A S_Ga (q = 0) center in Mg2Ga2S5 [P-3m1, trigonal] (36 atoms per supercell, pure elements as reference) was studied in DFT-LDA (remark: doubtful: it includes the strain energy of another functional's geometry), where its E_form equals 3.3 eV.
Within GGA-PBEsol, the (100) MoCr4 surface [I4/m, tetragonal] (film thickness 16.1 Å) is found to have a density of states N(E) averaged over approximately EF ± 0.2 eV of 0.888 states/eV per atom.
A V_Al (q = 0) center (site 1 of 2) in ordered Sc0.4Ga0.2Al0.4N [R3m, rhombohedral] (40-atom supercell) was studied in r²SCAN-L (remark: doubtful: the moment doesn't fit the electron count, so bands are partly filled on this k-mesh), where its M_tot per cell equals 2.606 μ_B and its highest spin moment of any atom equals 0.364 μ_B.
Within r2SCAN meta-GGA, the (100) MgLa2Y surface [I-4m2, tetragonal] (film thickness 12.3 Å) is found to have a calculated band gap of 0.0 eV.
A Hf_Pb center in lead diselenide [I4/mcm, tetragonal] (substitution level 1/8) was studied in MACE-MPA-0 (machine-learned potential), where its ΔE_sub equals -2.0 eV.
CuAlTeS [P-4] was studied in r2SCAN meta-GGA, where its electron effective mass m* equals 0.20 mₑ.
Within SOGGA11, a neutral Ge vacancy (9-fold site) in Ca5Ge3H [I4/mcm] (36-atom cell, from the pure elements) (remark: doubtful: it includes the strain energy of another functional's geometry) is found to have an E_form of 1.1 eV.
An In_Al center in Mg2Al2Se5 [P-3m1, trigonal] (substitution level 1/8) was studied in r²SCAN+D3(BJ), where its unit cell dimension a equals 3.879 Å, its c-axis length equals 16.05 Å, its average distance from the dopant site to its 4 nearest neighbors equals 2.582 Å and its per-atom volume change ΔV/V0 equals 1.367 %.
Within r2SCAN meta-GGA, a Co_Pt center (site 3 of 5) in Mg3CrPt12 [P4/mmm, tetragonal] (substitution level 1/24) (remark: doubtful: the cell isn't fully relaxed) is found to have a ΔE_sub of 0.7 eV.
Within r2SCAN meta-GGA, a Ni_Co (q = 0) center in CoNi2Cu5 [Pm, monoclinic] (32-atom supercell) is found to have an average outward breathing displacement of the defect's nearest neighbours of -0.002 Å and a maximum atomic displacement in the host lattice of 0.025 Å.
Within GGA-PBEsol, the (110) surface of AuAgSb [F-43m] (4.5 Å film) is found to have a density of states N(E) averaged over approximately EF ± 0.2 eV of 0.494 states/eV per atom.
Within r²SCAN+D3(BJ)-ATM, Y6In2CO [Fm-3m, cubic] is found to have a density of states N(E) averaged over approximately EF ± 0.4 eV of 0.399 states/eV per atom.
A (100) film of Sc2Ni2In (about 7 Å thick (on the ordered crystal's own axes), with Pd for the outermost Ni) was studied in vdW-DF2, where its work function equals 3.4 eV.
Zn2ZrTi2SnO10 [Cm, monoclinic] was studied in r²SCANh (remark: doubtful: it includes the strain energy of another functional's geometry), where its ΔH_mix relative to Zn2ZrTi3O10 (Cm) and Zn2ZrSn3O10 (Cm) equals 19.52 meV/atom.
Within GGA-PBEsol, the (100) Rh4Co surface [C2/m, monoclinic] (film thickness 11.4 Å) is found to have an average nearest-neighbor distance of 2.574 Å, a slab thickness d between the centres of the outermost atoms of 10.43 Å and a smallest interatomic separation of 2.559 Å.
The (11-20) surface of AuGa [P63/mmc] (7.7 Å film) was studied in r²SCAN+SOC (remark: doubtful: it includes the strain energy of another functional's geometry), where its specific surface energy equals 0.9 J m-2.
Within HSE06 hybrid DFT, the (100) ordered W0.5Mo0.5 surface [P4/nmm, tetragonal] (film thickness 11.1 Å) (remark: doubtful: it includes the strain energy of another functional's geometry) is found to have a specific surface energy of 3.5 J m-2.
the (110) Hf2Ti3CN4 surface [I4mm, tetragonal] (film thickness 6.5 Å) was studied in r²SCAN+SOC (remark: doubtful: it includes the strain energy of another functional's geometry), where its specific surface energy equals 1.5 J m-2.
Within HSE12s, the (110) Mg4MnPd5 surface [P4/mmm, tetragonal] (film thickness 8.5 Å) (remark: not the ground state; doubtful: it includes the strain energy of another functional's geometry) is found to have a specific surface energy of 1.1 J m-2.
A (100) surface slab of BaNi2Si (t ≈ 10 Å, outermost Ba atoms replaced with Sr) was studied in GGA-PBEsol, where its average nearest-neighbor distance equals 2.464 Å, its thickness excluding van der Waals radii equals 8.469 Å and its distance from a substituted site to the nearest host atom in the film equals 2.980 Å.
Within BEEF-vdW, ordered SrSn0.75Si0.125Ge0.125 [Fmm2, orthorhombic] is found to have a density of states N(E) averaged over approximately EF ± 0.4 eV of 0.447 states/eV per atom.
Within GGA-PBEsol, a neutral Al vacancy (site 4 of 4) in In2GaAl4P7 [Cm] (28-atom cell) is found to have an average outward breathing displacement of the defect's nearest neighbours of -0.166 Å and a maximum atomic displacement in the host lattice of 0.319 Å.
Within rVV10, a free-standing 2D crystal of DySBr [Pmmn, orthorhombic] (1L) is found to have an average nearest-neighbor distance of 2.772 Å, a thickness excluding van der Waals radii of 6.302 Å, a unit cell dimension a of 4.068 Å and a unit-cell parameter b of 5.394 Å.
Within rVV10, a Mg_Pd center in PdAl [P213, cubic] (substitution level 1/16) is found to have a density of states N(E) averaged over approximately EF ± 0.4 eV of 0.192 states/eV per atom.
Within PBEsol+D3(BJ), SrBiO2Br [P21/m, monoclinic] is found to have a calculated minimum direct energy gap of 3.835 eV.
The (100) surface of TiMn2Ga5 [I4/mmm] (9.5 Å film) was studied in vdW-DF-C09, where its density of states N(E) averaged over approximately EF ± 0.2 eV equals 0.563 states/eV per atom, its spin polarization P close to the Fermi level equals -7.75 % and its highest spin moment of any atom equals 3.132 μ_B.
A Ni_Ag center in BaSrPdAg [F-43m, cubic] (substitution level 1/8) was studied in r2SCAN meta-GGA, where its density of states N(E) averaged over approximately EF ± 0.4 eV equals 0.485 states/eV per atom.
A Co_Mn center in SrMnF5 [C2/c, monoclinic] (substitution level 1/4) was studied in r2SCAN meta-GGA (remark: not the ground state), where its unit cell dimension a equals 9.337 Å, its unit-cell parameter b equals 6.594 Å, its c-axis length equals 8.065 Å, its average distance from the dopant site to its 6 nearest neighbors equals 1.930 Å and its per-atom volume change ΔV/V0 equals -0.534 %.
The (10-10) surface of Mg3La3Ir2Au [P-62m] (6.5 Å film) was studied in vdW-DF-cx, where its work function equals 2.0 eV.
Within HSE06 hybrid DFT, the (001) Ta4WC5 surface [I4/mmm, tetragonal] (film thickness 11.0 Å) is found to have a density of states N(E) averaged over approximately EF ± 0.2 eV of 0.279 states/eV per atom.
A Co_Rh center in Mg3Rh2PdIn3 [P-62m, hexagonal] (substitution level 1/6) was studied in r2SCAN meta-GGA, where its density of states N(E) averaged over approximately EF ± 0.4 eV equals 0.435 states/eV per atom, its spin polarization P close to the Fermi level equals -3.76 %, its M_tot per cell equals 1.252 μ_B and its highest spin moment of any atom equals 1.456 μ_B.
The (010) surface of Cd4ZnS4Se [Imm2] (8.1 Å film) was studied in HSE03+SOC, where its calculated minimum direct energy gap equals 2.281 eV.